Formula & Space group & System & Theory & Remark & Result \\
\hline
ordered Sn$_{0.5}$Ge$_{0.5}$O$_{2}$ & Cmmm & Sb on the Ge site, site fraction 1/4 & DFT-LDA & doubtful: it includes the strain energy of another functional's geometry & ΔE$_{sub}$ 1.6 eV \\
ordered Ge$_{0.5}$Si$_{0.5}$O$_{2}$ (1 1 0) & I4$_{1}$md & t$_{film}$ = 6.5 Å & HSE06@PBE & - & ionization potential 9.8 eV \\
ScNbB$_{2}$ & Pmc2$_{1}$ & neutral Sc vacancy, simulation box of 32 atoms & DFT (PBEsol) & - & density of electronic states g(E) within roughly 0.4 eV on either side of the Fermi level 0.548 states/eV per atom \\
TaWS$_{4}$ & P-6m2 & Bi on the Ta site, site fraction 1/4 & rev-vdW-DF2 & - & ΔE$_{sub}$ 5.3 eV \\